Simulation summary

| formula | system | functional | remark | result |
|---|---|---|---|---|
| dissociation of adsorbed N2O into adsorbed NO and N on Cl-precovered Mo(110) (8.9 Cl atoms per nm²) | 1.12 nm² cell | harmonic transition-state theory on optB88-vdW//rev-vdW-DF2 | the same calculation in rev-vdW-DF2 missed its lab check on clean surfaces' barriers; the layer rearranges into a higher form than its reference, and a lower one may exist; an adsorbed state may be short-lived | log10 of the forward rate coefficient in s⁻¹ at 200 °C 9.3; log10 of the forward rate coefficient in s⁻¹ at 300 °C 10.0; log10 of the forward rate coefficient in s⁻¹ at 400 °C 10.5 |
| Ir(cod)(a) → Ir(a) + cod(a) on the Ir(100) facet | cod: 1,5-cyclooctadiene | harmonic transition-state theory on RPBE//rev-vdW-DF2 | a much lower path may exist; no saddle was found on the path | log10 of the forward rate coefficient in s⁻¹ at 200 °C -4.4; log10 of the forward rate coefficient in s⁻¹ at 300 °C -1.3; log10 of the forward rate coefficient in s⁻¹ at 400 °C 0.9; log10 of the reverse reaction rate per site in s⁻¹ at unit coverages and 300 °C 8.9 |
| the reaction RuCl2(CO)3* → RuCl2(CO)2* + CO* on Ru(0001) precovered with 13.8 Al per nm² | 1.02 nm² cell | harmonic transition-state theory on rev-vdW-DF2 | this method missed its lab check on clean surfaces' barriers; an adsorbed state may be short-lived; it may split as it lands; the surface itself rearranges; only an estimate, as no saddle converged; may be too fast, as any rise to the separated fragments isn't counted | log10 of the forward rate coefficient in s⁻¹ at 200 °C 0.5; log10 of the forward rate coefficient in s⁻¹ at 300 °C 2.8; log10 of the forward rate coefficient in s⁻¹ at 400 °C 4.4 |
| the reaction H2* → 2 H* on Rh(111) precovered with 7.9 NH per nm² | 1.01 nm² cell | harmonic transition-state theory on r2SCAN+rVV10//rev-vdW-DF2 | the same calculation in rev-vdW-DF2 missed its lab check on clean surfaces' barriers; the layer rearranges into a higher form than its reference, and a lower one may exist; the slab's lower magnetic state isn't used | log10 of the forward rate coefficient in s⁻¹ at 200 °C 10.0; log10 of the forward rate coefficient in s⁻¹ at 300 °C 10.2; log10 of the forward rate coefficient in s⁻¹ at 400 °C 10.3; log10 of the reverse reaction rate per site in s⁻¹ at unit coverages and 300 °C 9.4; log₁₀ of the reaction probability per gas-surface collision at 300 °C, without blocking by the layer -2.2 |